Within r2SCAN+U+rVV10, NaFeI4 (I-4) is found to have a m*_DOS (electrons) of 15 m0, an effective density of states at the conduction band edge at room temperature of 1.4e+21 cm⁻³, a ΔE to next CB (same spin) of 0.00 eV, a hole effective mass of 4.7 m0, a hole density-of-states effective mass of 7.4 m0 and an effective valence band density of states (300 K) of 5.1e+20 cm⁻³.